DFT results

Calculations on a C atom (bonded to H, 2 C and Ru; C-C 1.50 to 1.51 Å, C-Ru 2.14 Å) of intact adsorbed RuCp2 on bare RuAl(110) (coverage 1.00 per nm²) with PBEsol ΔSCF on r2SCAN+rVV10 geometries (remark: its lab check passed, but had no case like this; partly dissociated, with a bond stretched by over 18%; at best metastable, as a reacted form is lower) yield a C 1s core-level binding energy (CLBE, Fermi-level reference, aligned to one measured peak) of 284.06 eV.

Calculations on a C atom (in C9H24N3O3Zr; bonded to 3 H and N; one of 3 alike) of the adsorbed product of the step O-Zr(NEtMe)3* + O3 → O-Zr(NEtMe)2(NMeCHMe-OOOH)* (earlier: Zr(NEtMe)4 binds at O-H and loses NEtMe as HNEtMe) on SiO2(101) (α-cristobalite, single SiOH: 4.9 nm⁻²) (adsorbed at an areal density of 0.61/nm²) with HSE06 ΔSCF on r2SCAN+rVV10 geometries (remark: its lab check passed, but had no case like this; the product may have lower forms) yield a C 1s binding energy (referenced to the vacuum level of the adsorbate-free surface, calibrated to one measured line) of 290.71 eV.

With r2SCAN ΔSCF on r2SCAN+rVV10 geometries, we obtain for a C atom (in C12H30N4W; bonded to N and 3 C; C-N 1.44 Å, C-C 1.53 to 1.54 Å) of reacted W(NtBu)2(NMe2)2 (turned into C12H31N4OW (with OH from the slab, on Hf and O)) on surface-hydroxylated m-HfO2(-111) (2.3 OH_t and 2.3 OH_br per nm²) (adsorbed at an areal density of 0.57/nm²) (remark: its lab check passed, but had no case like this; other products may be lower) a C 1s binding energy (referenced to the vacuum level of the adsorbate-free surface, calibrated to one measured line) of 291.33 eV.

Calculations on a C atom (bonded to 3 H and N; one of 2 alike) of intact adsorbed HNMe2 on unpassivated germanium (100) in the p(2×2) tilted-dimer structure (adsorbed at an areal density of 0.78/nm²) with r2SCAN ΔSCF on r2SCAN+rVV10 geometries yield a C 1s binding energy (referenced to the vacuum level of the adsorbate-free surface, calibrated to one measured line) of 291.13 eV.

Calculations on a C atom (in C6H5CoO; bonded to H, 2 C and Co, and to Ti of the surface) of the adsorbed product of the step CoCp(CO)2 → Co(C5H5)(CO)* + CO* on clean (0001) surface of titanium (adsorbed at an areal density of 0.84/nm²) with PBEsol ΔSCF on r2SCAN+rVV10 geometries (remark: its lab check passed, but had no case like this; the product may have lower forms) yield a C 1s core-level binding energy (CLBE, Fermi-level reference, aligned to one measured peak) of 284.93 eV.

With r2SCAN ΔSCF on r2SCAN+rVV10 geometries, we obtain for a surface C atom (bonded to 3 C, and to Mo of the adsorbate; 0.1 Å above the adsorbate-free surface's top heavy atom) beside the adsorbed product of the step C-H* + MoO2Cl2 → C-MoO2Cl* + HCl on diamond(111)-H, every outermost C atom singly capped by H (adsorbed at an areal density of 1.14/nm²) (remark: its lab check passed, but had no case like this; the product may have lower forms) a C 1s binding energy (referenced to the vacuum level of the adsorbate-free surface, calibrated to one measured line) of 287.98 eV, an E_B(C 1s) − E_B(substrate C 1s) of -0.22 eV, an initial-state contribution to the C 1s core-level shift relative to the substrate peak of 0.17 eV and a final-state contribution to the C 1s core-level shift relative to the substrate peak of -0.39 eV.

Calculations on a C atom (in C4H10O3P; bonded to 2 H, C and P) of reacted BuPO3H2 (split into C4H10O3P (on Mo) and H (on O)) on Mo(110) with one threefold-site O atom per two top-layer Mo atoms (2×1 periodicity) (adsorbed at an areal density of 0.55/nm²) with r2SCAN ΔSCF on r2SCAN+rVV10 geometries (remark: its lab check passed, but had no case like this; other products may be lower) yield a C 1s core-level binding energy (CLBE, Fermi-level reference, aligned to one measured peak) of 285.26 eV.

Calculations on a C atom (bonded to H, 2 C and Hf; C-C 1.40 to 1.43 Å, C-Hf 2.50 Å; one of 3 alike) of intact adsorbed Hf(MeCp)2Me(OMe) on clean (0001) surface of ruthenium (adsorbed at an areal density of 0.63/nm²) with PBEsol ΔSCF on r2SCAN+rVV10 geometries (remark: its lab check passed, but had no case like this; partly dissociated, with a bond stretched by over 18%; at best metastable, as a reacted form is lower) yield a C 1s core-level binding energy (CLBE, Fermi-level reference, aligned to one measured peak) of 284.51 eV.

Calculations on a C atom (in C10H14IrO4; bonded to 3 H and C; C-C 1.52 Å; one of 2 alike) of the adsorbed product of the step O-H* + Ir(acac)3 → O-Ir(acac)2* + Hacac on (0001)-oriented α-Al2O3 with its surface hydroxylated to 15.3 bridging OH per nm² (adsorbed at an areal density of 0.73/nm²) with PBEsol ΔSCF on r2SCAN+rVV10 geometries (remark: its lab check passed, but had no case like this; the product may have lower forms) yield a C 1s binding energy (referenced to the vacuum level of the adsorbate-free surface, calibrated to one measured line) of 288.96 eV.

With PBEsol ΔSCF on r2SCAN+rVV10 geometries, we obtain for a C atom (bonded to 3 H and B, and to Ti of the surface; one of 2 alike) of intact adsorbed BMe3 on bare TiN(100) (coverage 0.86 per nm²) (remark: its lab check passed, but had no case like this; the hole is probably overscreened in this small cell) a C 1s core-level binding energy (CLBE, Fermi-level reference, aligned to one measured peak) of 284.57 eV.

With r2SCAN ΔSCF on r2SCAN+rVV10 geometries, we obtain for a C atom (in C5H7NiO2; bonded to 3 H and C; one of 2 alike) of the adsorbed product of the step Si-H* + Ni(acac)2 → Si-Ni(acac)* + Hacac on H–Si(100)(2×1) with one Si–H bond per dimer atom (adsorbed at an areal density of 0.85/nm²) (remark: its lab check passed, but had no case like this; the product may have lower forms) a C 1s binding energy (referenced to the vacuum level of the adsorbate-free surface, calibrated to one measured line) of 289.72 eV.

With r2SCAN ΔSCF on r2SCAN+rVV10 geometries, we obtain for a C atom (in C2H5O; bonded to 3 H and C) of reacted EtOH (split into C2H5O (on Zr) and H (on O)) on bare (001) surface of monoclinic ZrO2 (adsorbed at an areal density of 0.93/nm²) (remark: its lab check passed, but had no case like this; the surface is metastable, as it has a lower form; other products may be lower) a C 1s binding energy (referenced to the vacuum level of the adsorbate-free surface, calibrated to one measured line) of 290.05 eV.

With PBEsol ΔSCF on r2SCAN+rVV10 geometries, we obtain for a C atom (bonded to O and W, and to 2 Co of the surface; one of 3 alike) of intact adsorbed W(CO)6 on clean (0001) surface of cobalt (adsorbed at an areal density of 1.19/nm²) (remark: its lab check passed, but had no case like this; at best metastable, as a reacted form is lower) a C 1s core-level binding energy (CLBE, Fermi-level reference, aligned to one measured peak) of 285.74 eV.

Calculations on a C atom (in C5HF6O2; bonded to 3 F and C; one of 2 alike) of reacted hexafluoroacetylacetone (enol) (split into C5HF6O2 (on Zn) and H (on O)) on fluorinated wurtzite ZnO(10-10), with 11.9 F per nm² (coverage 0.75 per nm²) with HSE06 ΔSCF on r2SCAN+rVV10 geometries (remark: its lab check passed, but had no case like this; the surface is metastable, as it has a lower form; other products may be lower) yield a C 1s binding energy (referenced to the vacuum level of the adsorbate-free surface, calibrated to one measured line) of 298.75 eV.

With r2SCAN ΔSCF on r2SCAN+rVV10 geometries, we obtain for a C atom (bonded to 2 H, C and S) of intact adsorbed EtSH on a-Ta2O5 functionalized with OH at 4.7 groups/nm² (adsorbed at an areal density of 0.79/nm²) (remark: its lab check passed, but had no case like this; one small patch, and a learned potential made the glass; the surface is metastable, as it has a lower form) a C 1s binding energy (referenced to the vacuum level of the adsorbate-free surface, calibrated to one measured line) of 290.48 eV.

With PBEsol ΔSCF on r2SCAN+rVV10 geometries, we obtain for a C atom (bonded to 2 H, C and P) of intact adsorbed BuPO3H2 on hydroxylated anatase TiO2 (001) facet with 4.7 singly coordinated OH groups per nm² (adsorbed at an areal density of 0.78/nm²) (remark: its lab check passed, but had no case like this; the real surface's full reconstruction is left out) a C 1s binding energy (referenced to the vacuum level of the adsorbate-free surface, calibrated to one measured line) of 290.68 eV.

Calculations on a C atom (bonded to H and 2 C, and to Ir of the surface; one of 4 alike) of intact adsorbed CoCp2 on clean (111) surface of iridium (adsorbed at an areal density of 0.98/nm²) with PBEsol ΔSCF on r2SCAN+rVV10 geometries (remark: its lab check passed, but had no case like this; partly dissociated, with a bond stretched by over 18%; may be in another magnetic state) yield a C 1s core-level binding energy (CLBE, Fermi-level reference, aligned to one measured peak) of 283.82 eV.

Calculations on a C atom (bonded to 2 H, C and Zn; one of 2 alike) of intact adsorbed ZnEt2 on hydroxylated MgO(111) (13.1 bridging OH/nm²) (adsorbed at an areal density of 1.09/nm²) with r2SCAN ΔSCF on r2SCAN+rVV10 geometries (remark: its lab check passed, but had no case like this) yield a C 1s binding energy (referenced to the vacuum level of the adsorbate-free surface, calibrated to one measured line) of 286.75 eV.

With PBEsol ΔSCF on r2SCAN+rVV10 geometries, we obtain for a C atom (in C9H9O3Ru; bonded to O and Ru) of the adsorbed product of the step Ru(dmbd)(CO)3 → C9H9O3Ru* + H* (Ru(dmbd)(CO)3 dissociates at a C-H bond of one of the diene's methyls; dmbd = 2,3-dimethylbutadiene) on Pt(111) with a quarter monolayer of O adsorbed at fcc hollows in a (2×2) pattern (adsorbed at an areal density of 0.94/nm²) (remark: its lab check passed, but had no case like this; the program warned about the relaxation's electronic state; the product may have lower forms) a C 1s core-level binding energy (CLBE, Fermi-level reference, aligned to one measured peak) of 286.34 eV.

Calculations on a C atom (bonded to 3 H and C; C-C 1.52 Å) of intact adsorbed GaEt3 on bare β-Si3N4(0001) (coverage 0.67 per nm²) with PBEsol ΔSCF on r2SCAN+rVV10 geometries (remark: its lab check passed, but had no case like this; the surface is metastable, as it has a lower form; partly dissociated, with a bond stretched by over 18%; at best metastable, as a reacted form is lower) yield a C 1s binding energy (referenced to the vacuum level of the adsorbate-free surface, calibrated to one measured line) of 290.79 eV.

With PBEsol ΔSCF on r2SCAN+rVV10 geometries, we obtain for a C atom (bonded to 2 H, C and Al; one of 2 alike) of intact adsorbed AlEt3 on clean GaN(10-10) slab (adsorbed at an areal density of 1.01/nm²) (remark: its lab check passed, but had no case like this; at best metastable, as a reacted form is lower) a C 1s binding energy (referenced to the vacuum level of the adsorbate-free surface, calibrated to one measured line) of 288.65 eV.

Calculations on a C atom (bonded to 3 H and Al; C-Al 1.95 Å) of intact adsorbed AlMe2Cl on AlN(10-10) slab with each top Al terminated by a single NH2 and each top N by a single H (adsorbed at an areal density of 1.08/nm²) with r2SCAN ΔSCF on r2SCAN+rVV10 geometries (remark: its lab check passed, but had no case like this) yield a C 1s binding energy (referenced to the vacuum level of the adsorbate-free surface, calibrated to one measured line) of 287.41 eV.

With r2SCAN ΔSCF on r2SCAN+rVV10 geometries, we obtain for a C atom (bonded to 2 H, N and C; one of 4 alike) of intact adsorbed Zr(NEtMe)4 on bare Cu(111) (coverage 0.67 per nm²) (remark: its lab check passed, but had no case like this) a C 1s core-level binding energy (CLBE, Fermi-level reference, aligned to one measured peak) of 285.58 eV.

Calculations on a C atom (bonded to 3 H and C) of intact adsorbed BuSH on clean (110) surface of tungsten (adsorbed at an areal density of 0.88/nm²) with PBEsol ΔSCF on r2SCAN+rVV10 geometries (remark: its lab check passed, but had no case like this; at best metastable, as a reacted form is lower; the hole is probably overscreened in this small cell) yield a C 1s core-level binding energy (CLBE, Fermi-level reference, aligned to one measured peak) of 284.89 eV.